Calculated properties

## SiGe (F-43m) at 6.25% Be occupancy of the Si site (1.5×10²¹ Be atoms per cm³), ordered alloy, periodic dopants in charge state q = 0, undoped lattice parameters from r2SCAN, w/o SOC
HSE06 on r2SCAN geometries results
remark: this method missed its lab check
hole conductivity effective mass: 0.386 m_0
bare free-carrier plasmon energy: 3.23 eV

## InAlP2 (P-4m2) with Cd on 6.25% of the In sites (6.8×10²⁰ cm⁻³), ordered alloy, periodic array of neutral dopants, at the undoped r2SCAN lattice, no spin-orbit coupling
r2SCAN meta-GGA results
remark: the same calculation in HSE06 missed its lab check
hole conductivity effective mass: 0.687 m_0
bare free-carrier plasmon energy: 1.17 eV

## Ge:Cd (Fd-3m, [Cd] = 6.8×10²⁰ cm⁻³, 1.56% of Ge sites), neutral dopants in a periodic supercell, undoped r2SCAN lattice parameters, without SOC, CBM taken at L
LAK on r2SCAN geometries results
remark: the same calculation in HSE06 missed its lab check; the band is ill-defined at some k-points; the mass is rough, as the band is strongly mixed
hole conductivity effective mass: 0.354 m_0
bare free-carrier plasmon energy: 2.31 eV

## zinc-doped AlSb (F-43m) with a dopant concentration of 5.4×10²⁰ atoms/cm³ (3.12% of the aluminum replaced), periodic dopant array, charge state q = 0, cell fixed to the undoped r2SCAN+rVV10 lattice, no SOC
LAK on r2SCAN geometries results
remark: the same calculation in HSE06 missed its lab check
hole conductivity effective mass: 0.423 m_0
bare free-carrier plasmon energy: 1.32 eV